Computed values

DFT-PBE gives CuIr2Ni (space group P-6m2) (remark: doubtful) a density of states within about 0.2 eV of the Fermi level of 1.492 states/eV per atom and a largest spin moment on one atom of 0.728 μB.
DFT-PBE predicts that Ru2NiAl3 (space group Cmmm) (-1.5% biaxial strain in the (001) plane) (remark: doubtful: the average over energy may be far from the value at the Fermi level itself, and can even change the other way) has a density of states within about 0.2 eV of the Fermi level of 0.240 states/eV per atom.